Calculated properties

According to GGA-PBEsol, Sc2CuAl3 (R-3m) has a B0 of 99 GPa.
At the r²SCAN level, the BaCuFS(112) surface (P4/nmm) shows a specific surface energy of 0.52 J/m2.
According to GGA-PBEsol, TiVGaN (P63mc) has a net spin moment of 0.00 μB per atom.
At the r²SCAN level, MgO6Rh3 (P2/m) shows a mean atomic volume of 10.9 A^3/atom.